DFT results

Compound & System & Method & Remark & Result \\
\hline
perovskite SrTiO3 with 4 Ba for Sr in 8 formula units & one quasi-random cell, stress-free, space group Cc, pseudocubic axes a ≤ b ≤ c, single domain at 0 K and fixed strain & DFT (LDA) & the same calculation in r2SCAN+rVV10 missed its lab check; seems to include a switch that may be irreversible; the cell is polar, so this may be a frozen ferroelectric's response; omits the quantum motion that keeps real SrTiO3 non-polar & dielectric constant along b between fields of ±1 MV/cm 239; ΔP$_{b}$ at 1 MV/cm (stiffer polarity) 11.35 μC/cm²; volumetric capacitive energy density at 1 MV cm⁻¹ along b, for the field sign giving the smaller induced polarization 4.38 J/cm³; b-axis polarization induced by a 1 MV/cm field of the softer polarity 30.82 μC/cm²; W$_{st}$ (1 MV/cm, E ∥ b, softer sense) 3.88 J/cm³ \\
Ba$_{4}$Zr$_{3}$O$_{10}$ in the Ruddlesden-Popper structure & stress-free, space group I4/mmm, the ideal Ruddlesden-Popper cell's axes a ≤ b, single domain at 0 K and fixed strain & r2SCAN+rVV10 with PBEsol's Born charges and ε∞ & not checked against measurements & dielectric constant along b between fields of ±1 MV/cm 44.4; P$_{ind}$ along b at 1 MV/cm 3.84 μC/cm²; W$_{st}$ (1 MV/cm, E ∥ b) 1.92 J/cm³ \\
TiO$_{2}$:La,Cl (rutile, 2 La_Ti + 2 Cl_O in 8 f.u.) & most stable of the configurations considered, sp. gr. P1, a ≤ b (ideal rutile axes), single domain at 0 K, cell fixed at its stress-free shape and volume & DFT-PBEsol & the same calculation in r2SCAN+rVV10 missed its lab check; the rutile cell is probably only metastable; the rutile cell is partly reconstructed; undoped rutile TiO2 comes out much too soft & a-axis large-signal dielectric constant κ for a ±1 MV/cm field swing 29.5; induced polarization along the a axis at 1 MV/cm for the stiffer field polarity 2.52 μC/cm²; ESD at 1 MV/cm along a (stiffer bias polarity) 1.25 J/cm³; field-induced polarization along a at 1 MV/cm (softer sense) 2.53 μC/cm²; a-axis stored energy density U at 1 MV/cm for the softer polarity 1.26 J/cm³ \\
TiO$_{2}$:Al,F (rutile, 1 Al_Ti + 1 F_O in 16 f.u.) & lowest-energy configuration found, relaxed at zero stress, space group Cm, ideal rutile axes a ≤ b, single domain, clamped, 0 K & r2SCAN+rVV10 with PBEsol's Born charges and ε∞ & this method missed its lab check; the cell is polar, so this may be a frozen ferroelectric's response; undoped rutile TiO2 comes out much too soft & c-axis relative permittivity between −1 and +1 MV/cm 217; field-induced polarisation along c at 1 MV/cm, stiffer sense 18.13 μC/cm²; energy-storage density W at E = 1 MV/cm (E ∥ c, stiffer polarity) 7.78 J/cm³; induced polarization P$_{ind}$ at E = 1 MV/cm (along c, softer polarity) 20.10 μC/cm²; volumetric energy density stored on charging to 1 MV/cm along c with the softer bias polarity 8.47 J/cm³ \\
perovskite SrTiO3 with 3 Ba for Sr in 4 formula units & lowest arrangement found, (110) film at 0% biaxial strain, space group Pm, pseudocubic axes a ≤ b, single domain at 0 K and fixed strain & r2SCAN+rVV10 with PBEsol's Born charges and ε∞ & this method missed its lab check; for one orientation of the dopants; the cell is polar, so this may be a frozen ferroelectric's response; omits the quantum motion that keeps real SrTiO3 non-polar & effective out-of-plane k value over ±1 MV/cm 54.7; out-of-plane ΔP at 1 MV/cm (stiffer polarity) 4.02 μC/cm²; energy-storage density W at 1 MV/cm normal to the film in the stiffer sense 1.94 J/cm³ \\
perovskite SrTiO3 with 1 La for Sr and 1 Al for Ti in 4 formula units & lowest arrangement found, (110) film at -2% biaxial strain, space group Pm, pseudocubic axes a ≤ b, single domain at 0 K and fixed strain & DFT-PBEsol & the same calculation in r2SCAN+rVV10 missed its lab check; for one orientation of the dopants; the cell is polar, so this may be a frozen ferroelectric's response; its symmetry isn't settled; omits the quantum motion that keeps real SrTiO3 non-polar & effective out-of-plane k value over ±1 MV/cm 75.3; out-of-plane ΔP at 1 MV/cm (stiffer polarity) 6.55 μC/cm²; energy-storage density W at 1 MV/cm normal to the film in the stiffer sense 3.12 J/cm³ \\
perovskite SrTiO3 & (001) film at +0.5% biaxial strain, space group Ima2, pseudocubic axes a ≤ b, single domain at 0 K and fixed strain & DFT (LDA) & the same calculation in r2SCAN+rVV10 missed its lab check; the cell is polar, so this may be a frozen ferroelectric's response; its symmetry isn't settled; omits the quantum motion that keeps real SrTiO3 non-polar & effective out-of-plane k value over ±1 MV/cm 180; induced out-of-plane polarisation at a field of 1 MV/cm 15.83 μC/cm²; stored energy density U (E = 1 MV/cm, out of plane) 6.09 J/cm³ \\
rutile TiO2 with 2 Sn for Ti in 8 formula units & one quasi-random cell, stress-free, space group P1, the ideal rutile cell's axes a ≤ b, single domain at 0 K and fixed strain & DFT (LDA) & the same calculation in r2SCAN+rVV10 missed its lab check; functionals disagree on how polar it is; seems to include a switch that may be irreversible; the cell is polar, so this may be a frozen ferroelectric's response; undoped rutile TiO2 comes out much too soft & dielectric constant along b between fields of ±1 MV/cm 195; ΔP$_{b}$ at 1 MV/cm (stiffer polarity) 10.41 μC/cm²; volumetric capacitive energy density at 1 MV cm⁻¹ along b, for the field sign giving the smaller induced polarization 4.42 J/cm³; b-axis polarization induced by a 1 MV/cm field of the softer polarity 23.94 μC/cm²; W$_{st}$ (1 MV/cm, E ∥ b, softer sense) 4.52 J/cm³ \\
anatase TiO$_{2}$ co-doped with 1 Al and 1 P on Ti sites per 8 formula units & lowest-energy configuration found, relaxed to zero stress, space group P1, parent anatase axes with a ≤ b, single domain at 0 K and constant strain & DFT (LDA) & the same calculation in r2SCAN+rVV10 missed its lab check & dielectric constant along b between fields of ±1 MV/cm 35.4; ΔP$_{b}$ at 1 MV/cm (stiffer polarity) 3.04 μC/cm²; volumetric capacitive energy density at 1 MV cm⁻¹ along b, for the field sign giving the smaller induced polarization 1.51 J/cm³; b-axis polarization induced by a 1 MV/cm field of the softer polarity 3.05 μC/cm²; W$_{st}$ (1 MV/cm, E ∥ b, softer sense) 1.52 J/cm³ \\
anatase TiO$_{2}$ co-doped with 1 Y on Ti and 1 Cl on O sites per 16 formula units & lowest arrangement found, stress-free, space group Pm, the ideal anatase cell's axes a ≤ b, single domain at 0 K and fixed strain & r2SCAN+rVV10 with PBEsol's Born charges and ε∞ & this method missed its lab check; the cell is polar, so this may be a frozen ferroelectric's response & dielectric constant along b between fields of ±1 MV/cm 70.7; P$_{ind}$ along b at 1 MV/cm 6.17 μC/cm²; W$_{st}$ (1 MV/cm, E ∥ b) 2.94 J/cm³ \\
anatase cell of 16 TiO$_{2}$ units with gallium replacing 1 of the titanium atoms and 1 Li in the interstices & lowest-energy configuration found, relaxed to zero stress, space group C2, parent anatase axes with a ≤ b, single domain at 0 K and constant strain & DFT-PBEsol & the same calculation in r2SCAN+rVV10 missed its lab check & dielectric constant along b between fields of ±1 MV/cm 64.5; ΔP$_{b}$ at 1 MV/cm (stiffer polarity) 5.57 μC/cm²; volumetric capacitive energy density at 1 MV cm⁻¹ along b, for the field sign giving the smaller induced polarization 2.75 J/cm³; b-axis polarization induced by a 1 MV/cm field of the softer polarity 5.67 μC/cm²; W$_{st}$ (1 MV/cm, E ∥ b, softer sense) 2.80 J/cm³ \\
O-site co-substituted SrTiO$_{3}$ perovskite (1 N + 1 F, 4-f.u. cell) & most stable configuration found, fully relaxed, Pm symmetry, pseudocubic a ≤ b ≤ c, clamped single-domain values at 0 K & r2SCAN+rVV10 with PBEsol's Born charges and ε∞ & this method missed its lab check; functionals give different space groups; the cell is polar, so this may be a frozen ferroelectric's response; omits the quantum motion that keeps real SrTiO3 non-polar & dielectric constant along b between fields of ±1 MV/cm 105; P$_{ind}$ along b at 1 MV/cm 9.24 μC/cm²; W$_{st}$ (1 MV/cm, E ∥ b) 4.40 J/cm³ \\
Ge-doped rutile TiO$_{2}$ (1 Ge replacing Ti in 8 formula units) & single-domain C2/m phase at 0 K, (110) thin film with -2% in-plane biaxial strain, axes as in undistorted rutile, a ≤ b, strain held fixed & DFT-PBEsol & the same calculation in r2SCAN+rVV10 missed its lab check; for one orientation of the dopants; undoped rutile TiO2 comes out much too soft & effective out-of-plane k value over ±1 MV/cm 67.3; induced out-of-plane polarisation at a field of 1 MV/cm 5.87 μC/cm²; stored energy density U (E = 1 MV/cm, out of plane) 2.97 J/cm³ \\
Sr$_{3}$Ti$_{2}$O$_{7}$ in the Ruddlesden-Popper structure & monodomain epitaxial (001) film, misfit strain +0.5%, I4/mmm symmetry, a ≤ b in the ideal RP setting, at 0 K and constant strain & DFT (LDA) & the same calculation in r2SCAN+rVV10 missed its lab check & effective out-of-plane k value over ±1 MV/cm 25.9; induced out-of-plane polarisation at a field of 1 MV/cm 2.21 μC/cm²; stored energy density U (E = 1 MV/cm, out of plane) 1.10 J/cm³ \\
TiO$_{2}$:Ga (rutile, 2 Ga_Ti + 1 V_O in 16 f.u.) & lowest-energy configuration found, relaxed at zero stress, space group Cm, ideal rutile axes a ≤ b, single domain, clamped, 0 K & r2SCAN+rVV10 with PBEsol's Born charges and ε∞ & this method missed its lab check; functionals disagree on how polar it is; seems to include a switch that may be irreversible; the cell is polar, so this may be a frozen ferroelectric's response; undoped rutile TiO2 comes out much too soft & c-axis relative permittivity between −1 and +1 MV/cm 233; field-induced polarisation along c at 1 MV/cm, stiffer sense 16.12 μC/cm²; energy-storage density W at E = 1 MV/cm (E ∥ c, stiffer polarity) 6.31 J/cm³; induced polarization P$_{ind}$ at E = 1 MV/cm (along c, softer polarity) 24.98 μC/cm²; volumetric energy density stored on charging to 1 MV/cm along c with the softer bias polarity 8.15 J/cm³ \\
B1-SrO/B1-BaO (110) superlattice & 1 and 1 cation planes in turn, stress-free, space group P4mm, pseudocubic axes a ≤ b, single domain at 0 K and fixed strain & r2SCAN+rVV10 with PBEsol's Born charges and ε∞ & not checked against measurements; functionals disagree on how polar it is; the cell is polar, so this may be a frozen ferroelectric's response & effective dielectric permittivity across the layers for a field swing of ±1 MV/cm 49.4; out-of-plane ΔP at E = 1 MV/cm 4.28 μC/cm²; capacitive energy density with an electric field of 1 MV/cm across the layers 2.08 J/cm³ \\
TiO$_{2}$:Al (rutile, 2 Al_Ti + 1 V_O in 16 f.u.) & most stable configuration found, (101)-oriented film, -2% in-plane biaxial strain, P1 symmetry, axes of the ideal rutile cell, monodomain at 0 K and fixed strain & DFT (LDA) & the same calculation in r2SCAN+rVV10 missed its lab check; the rutile cell can't hold a distortion that may lower it; for one orientation of the dopants; the cell is polar, so this may be a frozen ferroelectric's response; undoped rutile TiO2 comes out much too soft & effective out-of-plane k value over ±1 MV/cm 156; out-of-plane ΔP at 1 MV/cm (stiffer polarity) 13.19 μC/cm²; energy-storage density W at 1 MV/cm normal to the film in the stiffer sense 5.82 J/cm³ \\
a (100) superlattice of rutile TiO2 and SiO2 & 2 and 2 cation planes in turn, stress-free, space group Pmn21, the ideal rutile cell's axes, single domain at 0 K and fixed strain & DFT-PBEsol & the same calculation in r2SCAN+rVV10 missed its lab check; undoped rutile TiO2 comes out much too soft & effective dielectric permittivity across the layers for a field swing of ±1 MV/cm 22.3; out-of-plane ΔP at E = 1 MV/cm 1.89 μC/cm²; capacitive energy density with an electric field of 1 MV/cm across the layers 0.95 J/cm³ \\
B1-MgO/B1-CaO (111) superlattice & layers 1 and 1 cation planes thick, unstressed R$\bar{3}$m cell, pseudo-cubic axes ordered a ≤ b ≤ c, one domain at 0 K, strain held fixed & DFT-PBEsol & not checked against measurements; r2SCAN+rVV10 misses the rise in permittivity seen in real (Be,Mg)O films & effective dielectric permittivity across the layers for a field swing of ±1 MV/cm 13.5; out-of-plane ΔP at E = 1 MV/cm 1.10 μC/cm²; capacitive energy density with an electric field of 1 MV/cm across the layers 0.55 J/cm³ \\
Ruddlesden-Popper Ba3Zr2O7 & (001) film at +2% biaxial strain, space group Cmcm, the ideal Ruddlesden-Popper cell's axes a ≤ b, single domain at 0 K and fixed strain & r2SCAN+rVV10 with PBEsol's Born charges and ε∞ & not checked against measurements & effective out-of-plane k value over ±1 MV/cm 21.4; induced out-of-plane polarisation at a field of 1 MV/cm 1.81 μC/cm²; stored energy density U (E = 1 MV/cm, out of plane) 0.90 J/cm³ \\
perovskite SrTiO3 with 1 Y for Ti and 1 Nb for Ti in 8 formula units & lowest arrangement found, stress-free, space group P1, pseudocubic axes a ≤ b ≤ c, single domain at 0 K and fixed strain & DFT-PBEsol & the same calculation in r2SCAN+rVV10 missed its lab check; the field probably drives it into or near another form; the cell is polar, so this may be a frozen ferroelectric's response; omits the quantum motion that keeps real SrTiO3 non-polar & a-axis large-signal dielectric constant κ for a ±1 MV/cm field swing 95.1; induced polarization along the a axis at 1 MV/cm for the stiffer field polarity 4.28 μC/cm²; ESD at 1 MV/cm along a (stiffer bias polarity) 2.02 J/cm³; field-induced polarization along a at 1 MV/cm (softer sense) 12.38 μC/cm²; a-axis stored energy density U at 1 MV/cm for the softer polarity 8.53 J/cm³ \\
perovskite-phase SrHfO$_{3}$ with Nb occupying 1 of the Hf sites and N occupying 1 of the O sites in 8 formula units & most favorable arrangement found, cell and ions relaxed, space group P1, pseudo-cubic axes with a ≤ b ≤ c, monodomain fixed-strain response at 0 K & DFT-PBEsol & not checked against measurements; the cell is polar, so this may be a frozen ferroelectric's response & a-axis large-signal dielectric constant κ for a ±1 MV/cm field swing 36.2; induced polarization along the a axis at 1 MV/cm for the stiffer field polarity 3.11 μC/cm²; ESD at 1 MV/cm along a (stiffer bias polarity) 1.55 J/cm³; field-induced polarization along a at 1 MV/cm (softer sense) 3.12 μC/cm²; a-axis stored energy density U at 1 MV/cm for the softer polarity 1.56 J/cm³ \\
perovskite-structured SrZrO$_{3}$ & (110) film coherently strained by 0% in plane, P$\bar{1}$, pseudocubic frame with a ≤ b, monodomain at 0 K and fixed strain & r2SCAN+rVV10 with PBEsol's Born charges and ε∞ & not checked against measurements & effective out-of-plane k value over ±1 MV/cm 35.2; induced out-of-plane polarisation at a field of 1 MV/cm 3.03 μC/cm²; stored energy density U (E = 1 MV/cm, out of plane) 1.51 J/cm³ \\
perovskite-structured LaErO$_{3}$ & Pnma symmetry, zero-stress reference cell, pseudo-cubic basis c ≥ b ≥ a, single domain, fixed-cell response at 0 K & DFT (LDA) & not checked against measurements & c-axis relative permittivity between −1 and +1 MV/cm 46.6; P$_{ind}$ along c (E = 1 MV/cm) 4.04 μC/cm²; energy storage density at 1 MV/cm along c 2.02 J/cm³ \\